First-principles data

Q: What does r²SCAN+rVV10 give for acetic acid adsorbed on α-cristobalite SiO2(101) with 4.9 OCH3 per nm² (coverage 0.61 × 10¹⁴ cm⁻², molecular state) (remark: distant slab atoms move, so it may depend on the cell's size)?
A: The shortest hydrogen-to-acceptor distance, O-H···O, with the H from the adsorbate is 1.71 Å, the largest-magnitude change in O-H bond length on adsorption (signed) is 0.023 Å, the largest-magnitude change in C-O bond length on adsorption (signed) is -0.016 Å and the largest-magnitude change in C-H bond length on adsorption (signed) is 0.008 Å.

Q: What does PBEsol on r²SCAN geometries give for Mo diffusing by the vacancy mechanism in ZrC (space group Fm3̄m, No. 225) (occupying the Zr lattice site, associated with a missing Zr atom) (remark: not checked against measurements)?
A: The vacancy–solute binding energy, positive for attraction is 0.79 eV.

Q: What does PBEsol on HSE06 geometries give for the vacancy–C complex (V(As)–C(As)) in zincblende GaAs (charge +1, spin 1/2, about Cs symmetry, nucleus: As with 4 Ga at 2.45 to 2.48 Å, 2.45 Å from the atom with the most spin, mean of 2 alike) (remark: this charge is never the stable one; the isotropic part lacks core polarization; in a test radical the isotropic part was over 25% off the all-electron value)?
A: The A_iso(⁷⁵As) is 14.5 MHz and the axial hyperfine interaction parameter b for ⁷⁵As (where A∥ = a + 2b) is 8.32 MHz.

Q: What does rev-vdW-DF2 give for the reaction Ru(acac)2* → Ru(acac)* + acac* on Al-terminated RuAl(100) precovered with 7.4 Al per nm² (1.61 nm² cell, acac: acetylacetonate) (remark: this method puts whole depositions too far uphill; the surface itself rearranges)?
A: The ΔE_rxn (species adsorbed separately) is -0.82 eV.

Q: What does HISS give for the H–vacancy complex (Hᵢ–V(Si)) in 4H-SiC (quasi-cubic Si site, spin moment 1 μB in charge state -2 and 0 μB in charge state -3) (remark: this method missed its lab check)?
A: The triple acceptor level (-2/-3) above Ev is 2.99 eV and the triple acceptor level (-2/-3) below Ec is 0.69 eV.

Task: estimate the rev-vdW-DF2 result for tricarbonyl(1,3-cyclohexadiene)ruthenium adsorbed on bare Cu(111) (coverage 1.14 × 10¹⁴ cm⁻², molecular state) (remark: the same calculation in r2SCAN+rVV10 missed its lab check; partly dissociated, with a bond stretched by over 18%; at best metastable, as a reacted form is lower in r2SCAN+rVV10).
Answer: ΔE_ads (negative means binding) -1.04 eV

Task: estimate the r²SCAN+rVV10//rev-vdW-DF2 result for the reaction Si2H6* → 2 SiH3* on Si-terminated tetragonal WSi2(112) precovered with 12.9 O per nm² (1.24 nm² cell) (remark: the same calculation in rev-vdW-DF2 missed its lab check on clean surfaces' barriers; the surface itself rearranges; may include a further rebuilding of the surface; only an estimate, as no saddle converged).
Answer: ETS − EIS, with the adsorbed reactant as initial state 3.16 eV, reverse activation barrier from the separately adsorbed products 2.99 eV and apparent activation energy relative to the gas-phase reactant 2.50 eV

Task: estimate the r²SCAN+rVV10 result for a (112̄0)-cut slab of B4 (wurtzite, P63mc) AlN with 10 cationic layers and vacuum on both sides (with 4 adsorbed H₂O per face in a 27 Å² surface unit cell) (remark: not checked against measurements; some molecules are loosely bound and turn easily; sensitive to the arrangement of H).
Answer: IP − IP_bare (each from the bulk valence band edge and averaged over both faces) -0.24 eV

Task: estimate the PBEsol result for the band of the bend of CH bonded to two C and Mo (the lower in wavenumber of 2 such; one mode per cell) at the reacting site before the step C5H5* + H* → CpH (earlier: CpH dissociates at a bond to H) on pristine Mo(110) slab (simulation cell of 1.1 nm²) (remark: such values missed their lab check in r2SCAN+rVV10).
Answer: ω_harm 646 cm-1

Q: What does HSE06 ΔSCF give for a Si atom (bonded to 3 O at 1.61 to 1.72 Å and 1 C at 1.79 Å; 3.0 Å from the defect's centre; 0.4 Å into the amorphous SiO2 from the interface) at Si on C's site (charge +2; 2.6 Å into the 4H-SiC from the interface) in a stack of 4H-SiC(112̄0)/SiO₂ interface structure (remark: atoms' shifts narrowly missed their lab check; one small model of the interface; includes a wider rearrangement of the stack; atoms move off their sites; the frozen core made Si's shifts 12% too large in test molecules; includes this model's interface dipole; not converged with the cell's size)?
A: The Si 2p core-level shift relative to the mean binding energy inside defect-free 4H-SiC is 3.42 eV.

Q: What does HSE06 ΔSCF on r²SCAN+rVV10 geometries give for a C atom (bonded to 3 H and Al; one of 3 alike) of intact adsorbed AlMe3 on amorphous Si3N4 with 4.3 F and 4.3 NH per nm² (coverage 0.86 per nm²) (remark: its lab check passed, but had no case like this; one small patch, and a learned potential made the glass; the surface is metastable, as it has a lower form)?
A: The C 1s binding energy (referenced to the vacuum level of the adsorbate-free surface, calibrated to one measured line) is 287.52 eV.

Q: What does HSE06 give for the Mn–B complex (Mn(Ga)–B(Ga)) in wurtzite GaN (space group P6₃mc, No. 186) (charge +2, spin 1, about Cs symmetry, nucleus: Ga with 4 N at 1.93 to 2.01 Å, 3.18 Å from the atom with the most spin, mean of 2 alike) (remark: the isotropic part lacks core polarization)?
A: The isotropic hyperfine parameter a(⁶⁹Ga) is 28.7 MHz and the b(⁶⁹Ga) (axial hf term, A∥ = a + 2b) is 2.15 MHz.

Task: estimate the harmonic transition-state theory on r²SCAN+rVV10//rev-vdW-DF2 result for Zn(C₂H₅)₂(a) + WO₂Cl₂(a) → Zn(C₂H₅)₂Cl(a) + WO₂Cl(a) on a W(110) surface (remark: the same calculation in rev-vdW-DF2 missed its lab check on barriers; a pose with a barely broken bond is lower; the path's real top is probably higher; only an estimate, as no saddle converged).
Answer: log10 of the forward rate constant in s⁻¹ at 200 °C, per site at unit coverages -5.4, log10 of the forward rate constant in s⁻¹ at 300 °C, per site at unit coverages -2.2 and log10 of the forward rate constant in s⁻¹ at 400 °C, per site at unit coverages 0.1

Task: estimate the PBEsol result for the band of the rock of CH3 bonded to Si (mixed with the antisymmetric Si-C stretch of CH3 bonded to Si; the lower in wavenumber of 2 such; 2 modes per cell) at the reacting site after the step O-H* + SiMe3(NMe2) → O-SiMe3* + HNMe2 on hydroxylated monoclinic HfO2(-111), with 2.3 terminal OH and 2.3 bridging OH per nm² (1.3 nm² cell) (remark: not checked against measurements; the product may have lower forms).
Answer: surface-normal component of the infrared intensity per cell 2.1 km/mol

Task: estimate the harmonic transition-state theory on optB88-vdW//rev-vdW-DF2 result for the reaction Al(C2H5)Cl2* → Al(C2H5)Cl* + Cl* on Al-terminated NiAl(100) (remark: the same calculation in rev-vdW-DF2 missed its lab check on barriers).
Answer: log10 of the rate constant of the forward reaction in s⁻¹ at 200 °C 10.7, log10 of the rate constant of the forward reaction in s⁻¹ at 300 °C 11.1, log10 of the rate constant of the forward reaction in s⁻¹ at 400 °C 11.4, log10 of the reverse rate coefficient in s⁻¹ per surface site at 300 °C, for unit coverages of the reacting species 11.1 and log10 of the reactive sticking coefficient at 300 °C 0.0

Task: estimate the BEEF-vdW on rev-vdW-DF2 geometries result for an ordered monolayer of the aminosilane C15H35NOSi (O-H* + R-SiMe2(NMe2) → O-SiMe2R* + HNMe2, R = 11-hydroxyundecyl) on hydroxylated α-Al2O3(0001), with 15.3 bridging OH per nm² (2.04 molecules per nm², 2 per cell) (remark: this kind of calculation missed its lab check; such changes were mostly too negative).
Answer: work function shift relative to the uncoated surface, from the vacuum potential step in the absence of band bending 0.19 eV